First-principles data

The etch step (*O)SiCl3 + HCl(g) → *OH + SiCl4(g) (HCl breaking the last Si-O back bond; once the site has reacted with 2 HCl) on Cl/α-cristobalite SiO2(101) at a coverage of 4.9 nm⁻² (A_cell = 1.63 nm²) was studied in r2SCAN+rVV10, where its highest occupied level of the slab (after the step, with any gaseous product gone, relative to vacuum) equals -8.52 eV, its lowest unoccupied level of the slab (after the step, with any gaseous product gone, relative to vacuum) equals -1.81 eV and its change in the cell's outward dipole (after the step, with any gaseous product gone, from the surface before the step) equals -0.10 e Å. Within LC-ωPBE-D3(BJ)/SMD//B3LYP-D4 with no outer waters and a literature proton hydration energy, the acid dissociation [Zr(C2O4)2(H2O)4] ⇌ [Zr(C2O4)2(OH)(H2O)3]⁻ + H⁺ in water (ligand, in any protonation state: oxalate) (remark: the same calculation in ωB97M-V/SMD missed its lab check; the method's mean absolute error on like measurements is 4.1 log units) is found to have a pKa at 25 °C of 2.5. The recoil ejection of Si from the surface of initially bare β-Si3N4(10-10), then modified (2 N replaced by 3 O: 3.0 per nm²) (kick along the outward normal to the Si atom, which has 1 Si-N and 3 Si-O bonds to the surface and lies 1.04 Å below the highest atom, 1.32 nm² cell at 0 K, one trajectory after a recoil of 22.08 eV) was studied in r2SCAN molecular dynamics, where its kinetic energy of the Si along the normal (at 4.48 fs) equals 18.75 eV, its kinetic energy of the Si along the normal (at 9.55 fs) equals 14.26 eV, its kinetic energy of the Si along the normal (at 14.19 fs) equals 12.62 eV, its kinetic energy of the Si along the normal (at 20.14 fs) equals 10.81 eV, its kinetic energy of the Si along the normal (at 26.73 fs) equals 7.99 eV and its kinetic energy of the Si along the normal (at 33.18 fs) equals 5.53 eV. Within r2SCAN+rVV10, the etch step (*Ge)(*GeH)2GeBr + HF(g) → (*Ge)(*GeH)GeBrF + *GeH2 (HF breaking the Ge-Ge chain bond) on hydrogen-terminated germanium (110) with one Ge-H bond per top-layer atom (A_cell = 1.36 nm²) is found to have a length of the new Ge-F bond in the product of 1.79 Å and a length of the new Ge-H bond in the product of 1.56 Å. An O atom (bonded to 2 Si of the surface) of reacted N2O (split into N2 (with no bond to the surface) and O (on Si)) on Si(110), with one H on each top Si atom (coverage 0.80 per nm²) was studied in HSE06 ΔSCF on r2SCAN+rVV10 geometries (remark: not checked against measurements; other products may be lower), where its core-level O 1s binding-energy shift (relative to O bonded to N in gaseous N2O) equals -5.81 eV. A zirconium dopant on an aluminum site complexed with an oxygen dopant on a nitrogen site (ZrAl–ON) in aluminum nitride (charge -1, spin 1/2, about Cs symmetry, nucleus: Al with 4 N at 1.88 to 1.90 Å, 5.32 Å from the atom with the most spin, mean of 2 alike) was studied in DD-PBE0 on HSE06 geometries, where its quadrupole coupling eQVzz/h of ²⁷Al equals 1.62 MHz and its net spin on the atom (in its Voronoi cell) equals 0.004 electrons. The reaction H2(g) + C2H5* → H* + C2H6(g) (exchange with a surface group; the molecule's H atom bonds to the surface group's C atom, and the rest of the molecule stays on the surface) at a surface Ga atom on otherwise unpassivated GaN(10-10) surface (adjacent N-H group, surface supercell of 1.32 nm²) was studied in ωB97M-V//r2SCAN+rVV10 (remark: not checked against measurements), where its activation barrier (from the adsorbed state) equals 1.44 eV, its transition-state energy (relative to the separated reactants) equals 1.26 eV, its reverse barrier (from the adsorbed products) equals 1.27 eV and its overall barrier (largest rise from any state to a later one, desorption included) equals 1.44 eV. the reaction CHCCHC* → CCHC* + CH* on Ir(111) precovered with 5.8 O per nm² (1.03 nm² cell) was studied in rev-vdW-DF2 (remark: this method missed its lab check on clean surfaces' barriers; the barrier may be too high, as the path starts above the reactants' lowest state; the layer rearranges into a higher form than its reference, and a lower one may exist; the clean surface's value is doubtful), where its energy of the transition state less that on the clean surface, both relative to the gas equals 1.40 eV. Within TASK on r2SCAN+rVV10 geometries, 2H-MoS2 (P63/mmc) with P on 1.56% of the S sites (5.8×10²⁰ cm⁻³) (bulk layered crystal, periodic array of neutral dopants, at the undoped r2SCAN+rVV10 lattice, no spin-orbit coupling) (remark: not checked against measurements) is found to have a shift of the valence band edge on doping (aligned at the host's cores) of 0.077 eV, a spectral weight kept by the valence band edge of 95 %, a share of the valence band edge on P of 2.6 %, a shift of the conduction band edge on doping (aligned at the host's cores) of 0.015 eV, a spectral weight kept by the conduction band edge of 97 % and a share of the conduction band edge on P of 0.2 %. Pb substituting for Ag at the (111) coherent twin boundary in silver (space group Fm-3m) was studied in r2SCAN (VASP), where its relaxation volume (far from the fault) equals 4.9 Å³. A surface Hf atom (bonded to 5 O and H, and to C of the adsorbate; 0.8 Å below the adsorbate-free surface's top heavy atom) beside intact adsorbed ZnEt2 on bare monoclinic HfO2(001) (coverage 0.95 per nm²) was studied in PBEsol ΔSCF on r2SCAN+rVV10 geometries (remark: its lab check passed, but had no case like this; the surface is metastable, as it has a lower form; less sure for a transition metal in a compound), where its core-level Hf 4f7/2 binding-energy shift (relative to the substrate's own line) equals 0.23 eV. the aqueous conversion of [MoO2(C3H2O4)(C3H3O4)(OH)]²⁻ (distorted octahedral, singlet, ligand bound by 3 carboxyl O, protonated at carboxyl O) to [MoO2(C3H2O4)2]²⁻ (octahedral, singlet, ligand bound by 4 carboxyl O) (balanced by liquid water; ligand, in any protonation state: malonate) was studied in r2SCAN-D4/SMD//B3LYP-D4 with no outer waters (remark: not checked against measurements), where its standard Gibbs energy change at 25 °C equals -1.8 kJ/mol. Within ωB97X-D3(BJ), the pre-reaction complex of the gas-phase protolysis Al(CH3)(NH2)2 + NH3 → Al(NH2)3 + CH4 (singlet state) is found to have an entropy at 298 K and 1 bar relative to the separated reactants of -131.7 J/(mol K) and a total Hirshfeld charge on the first reactant's atoms of -0.28 e. Within rev-vdW-DF2, an ordered monolayer of the phosphonic acid C8H19O3P (R-PO(OH)2 → RPO3H* + H*, R = octyl, H* on a surface anion) on bare RuO2(110) (2.55 molecules per nm², 1 per cell) (remark: this kind of calculation missed its lab check; r2SCAN+rVV10's magnetism here may be an artefact; such tilts were far too large; without spin, though the layer may be magnetic) is found to have a tilt of the tails from the surface normal of 65 degrees. P21/c Hf0.5Zr0.5O2 with 3.12% of the cations replaced by Sr and 6.25% by Ta (cell and ions relaxed to zero stress, single Zr15Hf14Ta2SrO64 SQS cell) was studied in DFT-LDA, where its mean static permittivity (at fixed strain) equals 19.1, its lowest principal static permittivity (at fixed strain) equals 15.3, its middle principal static permittivity (at fixed strain) equals 20.0 and its highest principal static permittivity (at fixed strain) equals 22.0. Within HSE, an O vacancy with added Cl near the interface of SiO2 on the polar faces of GaN (0.7 Å into amorphous SiO2 from interface 1 (Ga face, (0001), of GaN)) (remark: one site in one model; not checked against measurements) is found to have a passivation reaction energy (negative if exothermic) exchanging atoms with Cl2 molecules (Fermi level at mid-gap of GaN) of -2.78 eV and a passivation reaction energy (negative if exothermic) from HCl, releasing 1/2 H2 (Fermi level at mid-gap of GaN) of -1.80 eV. An O atom (bonded to 1 Ga and 2 Zn; 3.45 Å from the defect) at an O vacancy (charge +2; the missing O was bonded to 2 Ga and 1 Zn; nearest metals Zn at 2.6 Å, Zn at 3.0 Å, Ga at 3.1 Å, Ga at 3.2 Å and Ga at 3.6 Å) in amorphous gallium zinc oxide with an atomic Ga:Zn ratio of 2:1 was studied in LAK on r2SCAN geometries (remark: such values missed their lab check; a learned potential made the glass), where its quadrupole coupling C_Q of ¹⁷O equals 4.48 MHz. the reaction Ru(chd)(CO)3(g) + AlH(CH3)2(g) → RuAl(s) + 1/2 chd(g) + 1/2 C6H6(g) + 3 CO(g) + 2 CH4(g) (chd: 1,3-cyclohexadiene) was studied in r2SCAN+rVV10//rev-vdW-DF2 (remark: this method missed its lab check, putting depositions too far uphill), where its electronic reaction energy equals -0.40 eV, its reaction free energy with each gas at 1 bar (200 °C) equals -2.86 eV, its reaction free energy with each gas at 1 bar (300 °C) equals -3.35 eV and its reaction free energy with each gas at 1 bar (400 °C) equals -3.83 eV. Within PBEsol ΔSCF on r2SCAN+rVV10 geometries, a surface O atom (bonded to In, and to Zr of the adsorbate; 0.6 Å above the adsorbate-free surface's top heavy atom) beside the adsorbed product of the step O-H* + ZrCp(NMe2)3 → O-Zr(C5H5)(NMe2)2* + HNMe2 on surface-hydroxylated bixbyite-structured In2O3(111) bearing 3.4 bridge-bonded OH per nm² (surface coverage 0.56 nm⁻²) (remark: its lab check passed, but had no case like this; the product may have lower forms) is found to have a core-level O 1s binding energy (from the vacuum level of the adsorbate-free surface, calibrated to one measured line) of 534.31 eV and a core-level O 1s binding-energy shift (relative to the substrate's own line) of 0.26 eV. Within harmonic transition-state theory on r2SCAN+rVV10//rev-vdW-DF2, SiBr2I(ads) → SiBr2(ads) + I(ads) on C54-TiSi2(131) (Si/Ti termination, a < b < c) (remark: the same calculation in rev-vdW-DF2 missed its lab check on barriers; a reactant or product has no intact minimum) is found to have a log10 of the forward rate constant in s⁻¹ (200 °C) of 12.0, a log10 of the forward rate constant in s⁻¹ (300 °C) of 12.1 and a log10 of the forward rate constant in s⁻¹ (400 °C) of 12.1. Ta(CH3)3Cl2 adsorbed on Al-terminated Al3Ta(110) precovered with 17.2 Al per nm² (1.4 nm² cell) was studied in rev-vdW-DF2 (remark: this method missed its lab check on clean surfaces), where its adsorption energy (negative if bound) equals -0.49 eV. Within r2SCAN with half a core hole, an O atom (neighbours Ga at 1.80 Å (which has 4 O), Zn at 1.98 Å (4 O), Ga at 2.02 Å (5 O)) in amorphous Ga-Zn oxide (Ga:Zn = 1:1) (defect-free, quenched sample 6, 1 eV broadening, energy scale calibrated to ZnO's measured peak) (remark: such values missed their lab check; a learned potential made the glass) is found to have an onset of the O K-edge absorption (where the cross-section reaches 0.25 Mb) of 532.02 eV, a centroid of the O K-edge absorption (over 528 to 548 eV) of 538.93 eV, a peak energy of the O K-edge absorption (1st of 3 peaks) of 535.2 eV, a peak energy of the O K-edge absorption (2nd of 3 peaks) of 537.8 eV and a peak energy of the O K-edge absorption (3rd of 3 peaks) of 541.1 eV. Within transition-state theory on RPBE with r2SCAN+rVV10's prefactor, a single Re adatom on Zn(0001) (remark: the same calculation in r2SCAN+rVV10 missed its lab check on barriers; functionals disagree on its spin) is found to have a rate per path of hopping in the easiest direction (25 °C) of 5.2e-06 s⁻¹, a rate per path of hopping in the easiest direction (100 °C) of 0.021 s⁻¹, a rate per path of hopping in the easiest direction (250 °C) of 270 s⁻¹ and a rate per path of hopping in the easiest direction (400 °C) of 52000 s⁻¹. titanium-doped Hf0.25Zr0.75O2 in the polar Pca2_1 phase, Ti on 6.25% of cation sites (zero stress, single Zr23Hf7Ti2O64 SQS, lowest-energy unconstrained switching path found, 32 f.u. reversed) was studied in r2SCAN+rVV10 (remark: the saddle is unconfirmed), where its volume per cation site (at the transition state) equals 33.64 Å³ and its calculated band gap (at the transition state) equals 3.7 eV.